At the r2SCAN+U level, a random substitutional alloy of VₓCr₁₋ₓO₂ (x = 0.5) (space group Cmmm) (remark: The cell didn't keep the structure that is given, since the atoms of one kind of site moved 0.22 Å together, so its values are those of a distorted form) shows an atomic volume of 9.9 Å³/atom.
At the r2SCAN with HSE06 band edges level, O at the N position in ThNF (space group R3̄m) (growth conditions giving the lowest defect formation energy) (remark: further charges may be stable) shows a defect formation energy ΔH_D,q (q = +1, E_F = E_V) of -2.49 eV.
According to r2SCAN with HSE06 band edges, C on Si's site in beta-Si3N4 (space group P63/m) (in the growth that favours it most) has a defect formation energy ΔH_D,q (q = +1, E_F = E_V) of 3.94 eV, a defect formation energy ΔH_D,q (q = 0, E_F = E_V) of 4.34 eV, a defect formation energy ΔH_D,q (q = -1, E_F = E_V) of 8.56 eV and a defect formation energy ΔH_D,q (q = -2, E_F = E_V) of 12.93 eV.
According to r2SCAN+rVV10 with HSE06 band edges, Ag vacancy in BaAg2SnSeS3 (space group P1) (site 1a at 0 0 0) has a transition level ε(-1/0) measured from the VBM of 0.04 eV and a transition level ε(-1/0) measured down from the CBM of 1.17 eV.
According to HSE06, an As-on-In antisite in ordered In₀.₈₇₅Al₀.₁₂₅As (space group F4̄3m) (4a site at (0, 0, 0)) (remark: further charges may be stable) has a transition level ε(+1/+2) measured from the VBM of 0.46 eV and a transition level ε(+1/+2) measured down from the CBM of 0.23 eV.
According to r2SCAN+rVV10, BaYAgTe₃ (space group Cmcm) has a formation energy relative to the convex hull of 0.0 meV atom⁻¹, a cohesive energy of 4.37 eV per atom, a calculated density of 6.19 g/cm3 and an E_form (SOC) of -1.485 eV per atom.
According to HSE06, a random alloy of LaCu0.5Ga0.5O3 (space group R-3c) (remark: The cell didn't keep the structure that is given, since the atoms of one kind of site moved 0.19 Å together, so its values are those of a distorted form) has a calculated bandgap energy of 1.99 eV.
According to r2SCAN, a (110) slab of Li₄PbO₄ (space group Cmcm) (top layer Li, then 2 Li) has a direction-averaged surface stress (tensile positive) of 0.6 N/m.
At the r2SCAN level, the (201) surface of Cr3B2 (space group P4/mbm) (ending in B over Cr) shows an E_vac − E_F of 4.92 eV.
According to r2SCAN, a neutral Pt monovacancy in CaPtSi (space group P2₁3) (Pt-rich chemical potentials) has an energy of formation of 2.77 eV.
At the r2SCAN level, a (101̄0) slab of MgZr₂C (space group P6₃/mmc) (top layer Mg (out of MgZr₂), then 2 Zr (out of MgZr₂) and 2 C) shows an outward displacement of the outermost Mg atoms relative to the slab centre of -0.49 angstrom.
According to r2SCAN, a (001) slab of Tutton salt Tl₂Zn(SO₄)₂·6H₂O (top layer H (out of OH₂), then a half-occupied layer of H, OH (out of OH₂), 2 O, H, Tl, O, SH, O, O, H, ZnO₂, H, O, O, SH, O, Tl, H, 2 O, OH₂, 2 H, OH₂ and 2 O, from the bulk band edges) has a CBM depth below vacuum of 1.63 eV.
At the r2SCAN+rVV10 level, a random substitutional alloy of PbₓMn₁₋ₓSe (x = 0.25) (space group Fm3̄m) shows a site-averaged size of the atomic-sphere spin moment on manganese of 4.38 μ_B.
At the HSE06 level, a random substitutional alloy of AlNbₓTa₁₋ₓO₄ (x = 0.35) (space group C2/m) shows a calculated E_g (with SOC) of 5.37 eV, a calculated direct band gap of 5.65 eV and a calculated bowing parameter b of the energy gap of 0.79 eV.
At the r2SCAN with HSE06 band edges level, C at the P position in ordered BeGe₀.₅Si₀.₅P₂ (space group I4̄) shows a transition level ε(-1/0) measured from the VBM of 0.06 eV and a transition level ε(-1/0) measured down from the CBM of 1.52 eV.
According to HSE06, Al at the Zn position next to a Zn monovacancy in wurtzite ZnO has a total spin moment for q = +1 of 2 μ_B, a total spin moment for q = 0 of 1 μ_B and a total spin moment for q = -1 of 0 μ_B.
According to r2SCAN+rVV10 with HSE06 band edges, Br at the Se position in Y₂Se₃ (space group Fddd) (16e (0.37, 0.12, 0.12)) has a transition level ε(0/+1) measured from the VBM of 2.05 eV and a transition level ε(0/+1) measured down from the CBM of 0.03 eV.
At the r2SCAN level, the (111) surface of MgTiCo4 (space group F-43m) (ending in half a plane of Mg over 3 Co) shows an E_vac − E_F of 3.72 eV.
According to HSE06, C18H16CoN6O2S2 (space group P-1) has a calculated band gap of the monolayer of 2.95 eV.
At the HSE06 level, a (100) slab of Cr₂Te₄O₁₁ (space group P2₁/c) (top layer O, then Te, O and O, from the bulk band edges) shows a CBM depth below vacuum of 3.74 eV.
According to r2SCAN with HSE06 band edges, a Ca monovacancy in CaIn₂S₄ (space group Cccm) has a transition level ε(-2/0) measured from the VBM of 1.07 eV and a transition level ε(-2/0) measured down from the CBM of 2.04 eV.
At the r2SCAN level, the (110) surface of EuC2 (space group I4/mmm) (ending in EuC2 over EuC2) shows a direction-averaged surface stress (tensile positive) of 0.6 N/m.
At the DD-RSH-CAM level, interstitial H in InSiSe3 (space group C2/m) shows a transition level ε(-1/+1) measured from the VBM of 0.87 eV and a transition level ε(-1/+1) measured down from the CBM of 0.57 eV.
According to r2SCAN, the (110) surface of SrGe2O5 (space group C2/c) (ending in O over Sr) has an outward displacement of the outermost O atoms relative to the slab centre of -0.28 angstrom.
At the r2SCAN level, the (100) surface of Ba2Rh3IrGe4 (space group P-4m2) (ending in BaRh2Ge2 over BaRhIrGe2) shows an E_vac − E_F of 3.74 eV.
According to r2SCAN with HSE06 band edges, Mg at the Y position in LaY₇O₁₂ (space group C2/c) (4b site (0, 0.5, 0)) has a transition level ε(-1/0) measured from the VBM of 1.16 eV and a transition level ε(-1/0) measured down from the CBM of 4.41 eV.
At the r2SCAN level, Cu in dilute solid solution in C14 NbMn₂ (remark: it replaces Mn; with a chemical potential of -0.08 eV for the replaced atom) shows a solution energy relative to the elemental solute of 0.18 eV.
At the r2SCAN+rVV10 with HSE06 band edges level, a Hf self-interstitial in HfSnS₃ (space group Pnma) (growth conditions giving the lowest defect formation energy) (remark: further charges may be stable) shows a defect formation energy ΔH_D,q (q = +4, E_F = E_V) of -1.25 eV, a defect formation energy ΔH_D,q (q = +3, E_F = E_V) of -0.42 eV, a defect formation energy ΔH_D,q (q = +2, E_F = E_V) of 0.65 eV and a defect formation energy ΔH_D,q (q = +1, E_F = E_V) of 2.03 eV.
According to HSE06, a random substitutional alloy of CdₓZn₁₋ₓGeP₂ (x = 0.5) (space group I4̄2d) has a calculated E_g (with SOC) of 1.91 eV, a calculated direct band gap of 1.96 eV and a calculated bowing parameter b of the energy gap of 0.35 eV.
At the r2SCAN with HSE06 band edges level, a Tb-on-Bi antisite in TbBi₂O₄Br (space group P4/mmm) (growth conditions giving the lowest defect formation energy) (remark: further charges may be stable) shows a defect formation energy ΔH_D,q (q = 0, E_F = E_V) of 0.15 eV.
At the r2SCAN+rVV10 level, the (11-1) surface of C4H8CuN4O8 (space group C2/c) (ending in O (out of HO3) over N, H, O, HO2 (out of HO3) and H) shows a calculated band gap at the surface of 1.38 eV.
At the r2SCAN level, a neutral S monovacancy in CoTi₄S₈ (space group C2/m) (4i site at (0.46, 0, 0.67), S-rich conditions) shows an energy of formation of 2.45 eV.